DFT results

HfN [Fm-3m, no. 225], Zn impurity, rich limits from the elemental reference phases or the onset of spontaneous vacancy formation, neglecting secondary compound phases by PBEsol on r2SCAN geometries (remark: the same calculation in r2SCAN missed its lab check) → Hf-rich equilibrium activation enthalpy of diffusion via V_Hf, with its most stable site as the zero of energy 5.70 eV, equilibrium activation energy for diffusion by the N vacancy mechanism, relative to its most stable site (Hf-rich limit) 3.55 eV, equilibrium activation energy for diffusion by the Hf vacancy mechanism, relative to its most stable site (N-rich limit) 3.81 eV, N-rich equilibrium activation enthalpy of diffusion via V_N, with its most stable site as the zero of energy 9.24 eV
HfB2 [P6/mmm, no. 191], Cu impurity, rich limits from the elemental reference phases or the onset of spontaneous vacancy formation, neglecting secondary compound phases by optB86b-vdW on r2SCAN geometries (remark: the same calculation in r2SCAN missed its lab check; may not be converged with the cell's size; this route is in doubt) → Hf-rich equilibrium activation enthalpy of diffusion via V_Hf, with its most stable site as the zero of energy 13.18 eV, equilibrium activation energy for diffusion by the Hf vacancy mechanism, relative to its most stable site (B-rich limit) 6.22 eV